Computed values

Ca₆Mg₅Al in Immm | r2SCAN | second-order elastic constant C11 61.9 GPa | second-order elastic constant C12 23.8 GPa | second-order elastic constant C13 -0.3 GPa | second-order elastic constant C22 37.8 GPa | second-order elastic constant C23 24.3 GPa | second-order elastic constant C33 60.6 GPa
C7H5AlCl2O2 in P-1 | r2SCAN+rVV10 | second-order elastic constant C44 4.9 GPa | second-order elastic constant C55 2.0 GPa | second-order elastic constant C66 4.7 GPa | second-order elastic constant C14 0.7 GPa | second-order elastic constant C15 -0.3 GPa | second-order elastic constant C16 2.3 GPa
MgIn₅Ga in P4/mmm | r2SCAN | second-order elastic constant C11 54.7 GPa | second-order elastic constant C12 35.4 GPa | second-order elastic constant C13 38.0 GPa | second-order elastic constant C33 59.9 GPa | second-order elastic constant C44 3.4 GPa | second-order elastic constant C66 13.5 GPa
ZrRhPdCu in Pmmm | r2SCAN | second-order elastic constant C44 106 GPa | second-order elastic constant C55 88.8 GPa | second-order elastic constant C66 105 GPa
Ti₂VO₅ in C2/c | r2SCAN+U | second-order elastic constant C46 -4.6 GPa
Ca2Ni3IrGa4 in P-4m2 | r2SCAN | second-order elastic constant C11 148 GPa | second-order elastic constant C12 66.9 GPa | second-order elastic constant C13 96.7 GPa | second-order elastic constant C33 131 GPa | second-order elastic constant C44 40.8 GPa | second-order elastic constant C66 39.4 GPa
Ti₂VS₆ in P1̄ | r2SCAN+rVV10 | second-order elastic constant C44 42.2 GPa | second-order elastic constant C55 30.1 GPa | second-order elastic constant C66 29.6 GPa | second-order elastic constant C14 -6.6 GPa | second-order elastic constant C15 8.8 GPa | second-order elastic constant C16 -6.8 GPa
ordered Sr₃As₀.₅P₁.₅ in P2₁/c | r2SCAN+rVV10 | second-order elastic constant C46 3.4 GPa
Co₆CuGa₅ in Immm | r2SCAN | second-order elastic constant C44 127 GPa | second-order elastic constant C55 63.6 GPa | second-order elastic constant C66 131 GPa
WFeRhPt in I-4m2 | r2SCAN | second-order elastic constant C11 366 GPa | second-order elastic constant C12 239 GPa | second-order elastic constant C13 194 GPa | second-order elastic constant C33 467 GPa | second-order elastic constant C44 162 GPa | second-order elastic constant C66 233 GPa
Zr₂Ni₂Au in P4/mbm | r2SCAN | second-order elastic constant C11 256 GPa | second-order elastic constant C12 111 GPa | second-order elastic constant C13 123 GPa | second-order elastic constant C33 228 GPa | second-order elastic constant C44 64.0 GPa | second-order elastic constant C66 80.2 GPa
La₄Pd₅Au₂ in P2/m | r2SCAN | second-order elastic constant C44 27.9 GPa | second-order elastic constant C55 20.9 GPa | second-order elastic constant C66 23.3 GPa | second-order elastic constant C15 -8.4 GPa | second-order elastic constant C25 1.4 GPa | second-order elastic constant C35 -0.4 GPa
Sr₂LaAl₂Sb₄ in C2/m | r2SCAN+rVV10 | second-order elastic constant C44 12.1 GPa | second-order elastic constant C55 18.2 GPa | second-order elastic constant C66 20.2 GPa | second-order elastic constant C15 3.7 GPa | second-order elastic constant C25 0.4 GPa | second-order elastic constant C35 -2.4 GPa
ordered Hg₀.₅Zn₀.₅S₂C₂N₂ in I4̄ | r2SCAN | second-order elastic constant C11 28.2 GPa | second-order elastic constant C12 6.1 GPa | second-order elastic constant C13 6.7 GPa | second-order elastic constant C33 6.2 GPa | second-order elastic constant C44 4.7 GPa | second-order elastic constant C66 2.7 GPa
Ca₂Zn₇Ga in P4̄m2 | r2SCAN | second-order elastic constant C11 93.0 GPa | second-order elastic constant C12 29.9 GPa | second-order elastic constant C13 60.5 GPa | second-order elastic constant C33 84.6 GPa | second-order elastic constant C44 29.9 GPa | second-order elastic constant C66 26.4 GPa
HfZr₂CoRh₂Al₃ in Amm2 | r2SCAN | second-order elastic constant C44 63.0 GPa | second-order elastic constant C55 83.4 GPa | second-order elastic constant C66 87.2 GPa
Cu(AsF₆)₂ in P1̄ | r2SCAN+rVV10 | second-order elastic constant C44 14.4 GPa | second-order elastic constant C55 18.4 GPa | second-order elastic constant C66 15.5 GPa | second-order elastic constant C14 -0.3 GPa | second-order elastic constant C15 -1.4 GPa | second-order elastic constant C16 1.3 GPa
Mo₂N in Pmm2 | r2SCAN | second-order elastic constant C11 495 GPa | second-order elastic constant C12 179 GPa | second-order elastic constant C13 240 GPa | second-order elastic constant C22 667 GPa | second-order elastic constant C23 182 GPa | second-order elastic constant C33 531 GPa
Sr2Au5Sn2 in C2/m | r2SCAN | second-order elastic constant C44 10.6 GPa | second-order elastic constant C55 22.6 GPa | second-order elastic constant C66 12.7 GPa | second-order elastic constant C15 -11.9 GPa | second-order elastic constant C25 -7.7 GPa | second-order elastic constant C35 -14.8 GPa
La2NHTe in I-4m2 | r2SCAN | second-order elastic constant C11 142 GPa | second-order elastic constant C12 27.6 GPa | second-order elastic constant C13 39.6 GPa | second-order elastic constant C33 104 GPa | second-order elastic constant C44 26.8 GPa | second-order elastic constant C66 33.3 GPa
Sc₄ZrCu₅ in P4/mmm | r2SCAN | second-order elastic constant C11 147 GPa | second-order elastic constant C12 76.9 GPa | second-order elastic constant C13 77.4 GPa | second-order elastic constant C33 150 GPa | second-order elastic constant C44 47.6 GPa | second-order elastic constant C66 49.1 GPa
ThAl in Cmcm | r2SCAN | second-order elastic constant C11 104 GPa | second-order elastic constant C12 47.6 GPa | second-order elastic constant C13 63.2 GPa | second-order elastic constant C22 144 GPa | second-order elastic constant C23 34.6 GPa | second-order elastic constant C33 132 GPa
La₂Ta₂O₇F₂ in C2/m | r2SCAN | second-order elastic constant C44 53.9 GPa | second-order elastic constant C55 27.7 GPa | second-order elastic constant C66 56.7 GPa | second-order elastic constant C15 -21.1 GPa | second-order elastic constant C25 -9.6 GPa | second-order elastic constant C35 -30.2 GPa
GeSi₂As₃ in C2/m | r2SCAN+rVV10 | second-order elastic constant C44 25.4 GPa | second-order elastic constant C55 21.0 GPa | second-order elastic constant C66 27.4 GPa | second-order elastic constant C15 14.2 GPa | second-order elastic constant C25 8.0 GPa | second-order elastic constant C35 21.0 GPa
Ba₂SrMg₂ in Cmmm | r2SCAN (remark: elastically unstable) | second-order elastic constant C44 -19.9 GPa | second-order elastic constant C55 15.0 GPa | second-order elastic constant C66 11.6 GPa
Cs4FeO3 in P-1 | r2SCAN+U+rVV10 | second-order elastic constant C11 48.5 GPa | second-order elastic constant C12 22.9 GPa | second-order elastic constant C13 20.1 GPa | second-order elastic constant C22 50.2 GPa | second-order elastic constant C23 22.8 GPa | second-order elastic constant C33 40.3 GPa
Nb2Co3Ni3 in Pmmm | r2SCAN | second-order elastic constant C44 149 GPa | second-order elastic constant C55 147 GPa | second-order elastic constant C66 135 GPa
KSrCrO₄ in Pnma | r2SCAN+U (remark: elastically unstable) | second-order elastic constant C44 -12.1 GPa | second-order elastic constant C55 33.0 GPa | second-order elastic constant C66 27.4 GPa
C₃H₅CuN₄S in P2₁/c | r2SCAN+rVV10 | second-order elastic constant C44 13.6 GPa | second-order elastic constant C55 11.3 GPa | second-order elastic constant C66 11.7 GPa | second-order elastic constant C15 -5.2 GPa | second-order elastic constant C25 2.5 GPa | second-order elastic constant C35 -12.6 GPa
CuCo2(PO4)2 in P-1 | r2SCAN+U | second-order elastic constant C11 181 GPa | second-order elastic constant C12 77.5 GPa | second-order elastic constant C13 65.9 GPa | second-order elastic constant C22 143 GPa | second-order elastic constant C23 69.8 GPa | second-order elastic constant C33 168 GPa
Zn₃FeCr₈S₁₆ in R3m | r2SCAN | second-order elastic constant C11 158 GPa | second-order elastic constant C12 64.8 GPa | second-order elastic constant C13 59.3 GPa | second-order elastic constant C33 165 GPa | second-order elastic constant C44 41.7 GPa | second-order elastic constant C14 -7.9 GPa
ordered Zr₀.₅Ti₀.₅Au₃ in C2/m | r2SCAN | second-order elastic constant C11 220 GPa | second-order elastic constant C12 144 GPa | second-order elastic constant C13 105 GPa | second-order elastic constant C22 195 GPa | second-order elastic constant C23 133 GPa | second-order elastic constant C33 231 GPa